{"formula": "gas-phase reaction WF5(OH) → WF4(OH) + F", "xc": "PBE0-D3(BJ)", "bond dissociation enthalpy at 298 K [kJ/mol]": 454.6, "ΔS(298 K, 1 bar) for the reaction [J/(mol K)]": 141}
{"formula": "gas-phase reaction ScCl2(NMe2) → ScCl2 + NMe2", "xc": "ωB97M-V//PBE0-D3(BJ)", "remark": "not checked against measurements", "bond dissociation enthalpy at 298 K [kJ/mol]": 365.7, "ΔG_rxn at 298 K and 1 bar [kJ/mol]": 312, "ΔG_rxn at 500 K and 1 bar [kJ/mol]": 274, "ΔG_rxn at 700 K and 1 bar [kJ/mol]": 237}
{"formula": "gas-phase reaction TiF3Cl → TiF2Cl + F", "xc": "CCSD(T)//PBE0-D3(BJ)", "bond dissociation enthalpy at 298 K [kJ/mol]": 541.1}
{"formula": "gas-phase reaction SiCl4(PH3) → SiCl4 + PH3", "xc": "ωB97M-V//PBE0-D3(BJ)", "remark": "not checked against measurements; a ligand is only loosely held", "bond dissociation enthalpy at 298 K [kJ/mol]": 3.1, "ΔG_rxn at 298 K and 1 bar [kJ/mol]": -21, "ΔG_rxn at 500 K and 1 bar [kJ/mol]": -42, "ΔG_rxn at 700 K and 1 bar [kJ/mol]": -63}
{"formula": "gas-phase reaction Hf(OMe)4 → Hf(OMe)3 + OMe", "xc": "ωB97M-V//PBE0-D3(BJ)", "remark": "not checked against measurements", "bond dissociation enthalpy at 298 K [kJ/mol]": 482.4, "ΔG_rxn at 298 K and 1 bar [kJ/mol]": 421, "ΔG_rxn at 500 K and 1 bar [kJ/mol]": 375, "ΔG_rxn at 700 K and 1 bar [kJ/mol]": 329}
{"formula": "gas-phase reaction Zr(MeCp)I3 → Zr(MeCp)I2 + I", "xc": "r²SCAN-D4//PBE0-D3(BJ)", "remark": "not checked against measurements", "bond dissociation enthalpy at 298 K [kJ/mol]": 310.4}
{"formula": "gas-phase reaction SiBr(OMe)3 → SiBr(OMe)2 + OMe", "xc": "PBE0-D3(BJ)", "remark": "not checked against measurements", "bond dissociation enthalpy at 298 K [kJ/mol]": 472.5, "ΔS(298 K, 1 bar) for the reaction [J/(mol K)]": 187}
{"formula": "the gas-phase reaction Ta(NEt)(OtBu)3 → Ta(NEt)(OtBu)2 + OtBu", "xc": "PBE0-D3(BJ)", "remark": "not checked against measurements", "bond dissociation enthalpy at 298 K [kJ/mol]": 473.7, "ΔS(298 K, 1 bar) for the reaction [J/(mol K)]": 217}
{"formula": "the gas-phase reaction ZrH(OMe)3 → ZrH(OMe)2 + OMe", "xc": "ωB97M(2)//PBE0-D3(BJ)", "remark": "not checked against measurements", "bond dissociation enthalpy at 298 K [kJ/mol]": 498.7}
{"formula": "gas-phase reaction ZrEt(NMe2)3 → Zr(NMe2)3 + Et", "xc": "CCSD(T)//PBE0-D3(BJ)", "remark": "not checked against measurements", "bond dissociation enthalpy at 298 K [kJ/mol]": 284.7}
{"formula": "gas-phase reaction Cu(nacnac)(vtms) → Cu(nacnac) + SiMe3(vinyl)", "case": "nacnac: N,N'-dimethyl-2,4-pentanediiminato, vtms: vinyltrimethylsilane", "xc": "ωB97M-V//PBE0-D3(BJ)", "remark": "this method missed its lab check", "bond dissociation enthalpy at 298 K [kJ/mol]": 134.8, "ΔG_rxn at 298 K and 1 bar [kJ/mol]": 77, "ΔG_rxn at 500 K and 1 bar [kJ/mol]": 36, "ΔG_rxn at 700 K and 1 bar [kJ/mol]": -5}
{"formula": "the gas-phase reaction GaCl2(NMe2) → GaCl2 + NMe2", "xc": "r²SCAN-D4//PBE0-D3(BJ)", "remark": "not checked against measurements", "bond dissociation enthalpy at 298 K [kJ/mol]": 283.3}
{"formula": "gas-phase reaction MoO(NH2)4 → MoO(NH2)3 + NH2", "xc": "PBE0-D3(BJ)", "remark": "not checked against measurements", "bond dissociation enthalpy at 298 K [kJ/mol]": 201.7, "ΔS(298 K, 1 bar) for the reaction [J/(mol K)]": 186}
{"formula": "the gas-phase reaction HfPh(OMe)3 → Hf(OMe)3 + Ph", "xc": "r²SCAN-D4//PBE0-D3(BJ)", "remark": "not checked against measurements", "bond dissociation enthalpy at 298 K [kJ/mol]": 334.5}
{"formula": "gas-phase reaction TiCp2(OiPr)2 → TiCp2(OiPr) + OiPr", "xc": "ωB97M-V//PBE0-D3(BJ)", "remark": "not checked against measurements", "bond dissociation enthalpy at 298 K [kJ/mol]": 263.4, "ΔG_rxn at 298 K and 1 bar [kJ/mol]": 200, "ΔG_rxn at 500 K and 1 bar [kJ/mol]": 156, "ΔG_rxn at 700 K and 1 bar [kJ/mol]": 113}
{"formula": "gas-phase reaction GaCp3 → GaCp2 + Cp", "xc": "ωB97M(2)//PBE0-D3(BJ)", "remark": "not checked against measurements; a species has a lower, rearranged form", "bond dissociation enthalpy at 298 K [kJ/mol]": 260.2}